crystal	symmetry	theory	(ρλ)_ab [10⁻¹⁶ Ω m²]	ρ0 × λ (∥ c) [10⁻¹⁶ Ω m²]	VRH Poisson's ratio	polycrystalline longitudinal sound velocity [km/s]	transverse wave speed cT in a polycrystalline solid [km/s]	Debye characteristic temperature from elastic data [K]
Hf5W	P4/mmm	DFT-PBEsol	5.949	18.57	0.330	3.551	1.790	218.6